Calculated properties

| Compound | Symmetry | Functional | Remark | Electron effective mass [m_e] |
|---|---|---|---|---|
| GaAlSSe2 | Cc, No. 9 | OFR2 | - | 0.25 |
| GeSn4SeTe4 | I4mm | optB88-vdW | - | 0.22 |
| MgCdZn3O5 | Imm2 | LDA | - | 0.16 |
| Cs3Br2I | P-3m1, No. 164 | TASK | doubtful | 0.59 |
| ZnAlNO | Pca2_1, No. 29 | PBEsol+D3 | - | 0.28 |
| Rb2LuGaBr5Cl | P1, No. 1 | r²SCAN | doubtful | 0.58 |
| K4AgCl5 | R-3m, No. 166 | HSE | - | 0.62 |
| RbNaLi2Se2 | P4mm, No. 99 | GGA-PBEsol | - | 0.26 |
| PbCd2Se3 | Imm2, No. 44 | GGA-PBEsol | - | 0.35 |
| Sr2YAgSe4 | P2/m, No. 10 | vdW-DF-cx | - | 0.42 |
| BeHg2ZnTe4 | Pmm2, No. 25 | r²SCAN | - | 0.08 |
| CdGaAlSTe2Se | P1, No. 1 | r²SCAN | - | 0.21 |
| BeCd3Te2Se2 | Cmm2, No. 35 | BEEF-vdW | - | 0.10 |
| YInP2O8 | I-4m2, No. 119 | r²SCAN | - | 0.53 |
| Ba2GaO3Br | P4/nmm | r²SCAN+D3(BJ) | - | 0.38 |
| Cd2ScBiO6 | R3 | r²SCAN | - | 0.29 |
| KIrS2 | R3m, No. 160 | MS0 | - | 0.45 |
| In5Ga2As3P4 | R3m, No. 160 | r²SCAN | - | 0.06 |
| NaCuS | P63/mmc | r²SCAN | - | 0.17 |
| Ca2HfZrO6 | C2/m | HISS+SOC | - | 0.72 |
| Na2CuTaS4 | I-42m, No. 121 | r²SCAN | - | 0.77 |
| Ag2Mg2In2TeSe5 | P1, No. 1 | HSE | - | 0.15 |
| LiAg3Ge2O6 | P21 | r²SCAN | - | 0.40 |
| InGeS3 | P-31m, No. 162 | r²SCAN+rVV10 | - | 0.20 |